Simulation summary

## Y₂S₃ in R3̄c, No. 167
hybrid DFT (HSE06) results
theoretical band gap: 3.44 eV
lab value: Y2S3 (monoclinic, P21/m): band gap = 2.58 eV

## LiSi₃P₃ in Pbam, No. 55
DFT (r2SCAN) results
theoretical band gap: 1.79 eV

## Cd2SiTe4 in I-42m
hybrid DFT (HSE06) results
theoretical band gap: 2.35 eV

## Cs2Mo3O10 in C2/c
r2SCAN+U results
theoretical band gap: 3.91 eV

## Ca₁₀P₆O₂₄Se in P3̄, No. 147
hybrid DFT (HSE06) results
theoretical band gap: 4.97 eV

## ZnNaAs in P4/nmm, No. 129
hybrid DFT (HSE06) results
theoretical band gap: 1.22 eV

## CdAs₂ in I4₁22, No. 98
an optimally tuned hybrid with spin-orbit coupling results
theoretical band gap: 0.90 eV
lab value: band gap = 1.0 eV (approximate value, crystalline)

## Cd₂Si₂Sb₃P in C2, No. 5
hybrid DFT (HSE06) results
theoretical band gap: 1.08 eV